First-principles data

## wurtzite Al0.67Sc0.33N(0001) thin-film capacitor with its top and bottom Mo(110) electrodes shorted together, 8 cation planes thick, ordered alloy with zigzag chains of the rarer cation, bcc Mo strained to fit the film, single domain, with 1/3 F added for each outermost cation at its top interface, polarized away from the top interface, at the interface that the polarization points toward
r2SCAN+rVV10 results
remark: not checked against measurements; an interface reacted
number of contacts per unit area between film Sc and electrode Mo atoms: 15.7 per nm²
smallest interatomic separation between film-side Sc and electrode-side Mo: 2.77 Å
average length of interfacial contacts between Sc atoms of the film and Mo atoms of the electrode: 3.43 Å